crystal	space group	system	theory	remark	result	experiment
La$_4$MgIn$_3$	R$\bar{3}$m, rhombohedral	-	PBEsol	without LO-TO splitting	highest optical phonon frequency at Γ 186 cm^-1	-
CaAu$_3$Ni$_2$	P6/mmm, hexagonal	-	vdW-DF-cx	-	cell volume per atom 18 Å³/atom	-
GeMg$_4$O$_5$	I4/mmm, tetragonal	-	r2SCAN	-	optical constant n at 589 nm 2.205; optical constant n at 193 nm 2.243; extinction coefficient k at 193 nm 0.668	-
Y$_3$ScO$_6$	R3, rhombohedral	+1.6% uniaxial deformation along [0001]	r2SCAN+D3(BJ)-ATM	doubtful	harmonic average of the effective mass of holes over crystal directions 2.662 m_e	-
Cu$_2$SnTe$_3$	Imm2, orthorhombic	-	v2-sregTM	-	mean density of states in a window of roughly ±0.2 eV centred on E$_F$ 0.103 states/eV per atom	-
MnPd	P4/mmm	at 6 GPa	WC	not the ground state	mean Fermi velocity ⟨v$_F$⟩ 5.820 10⁵ m/s; spin polarisation of the electronic states near the Fermi level -38.69 %; maximum site-projected spin moment 3.825 μ_B	MnPd (CuAuI type, P4/mmm) at ambient pressure: ordered moment 4.4 μB (for Mn, 298 K, neutron diffraction)
Ba$_2$GeS$_3$	C2/c, monoclinic	-	r2SCAN	-	density ρ 4.142 g/cc; nearest-neighbor distance averaged over all atoms 2.812 angstrom; a-axis lattice constant 13.63 angstrom; cell length b 6.317 angstrom; c lattice constant 8.716 angstrom; β angle of the conventional unit cell 108.6 deg	-
Mn5Fe2Co3	P4/mmm	-2% biaxial strain in the (100) plane	SevenNet-l3i5 (machine-learned potential)	-	cell volume per atom 11 Å³/atom	-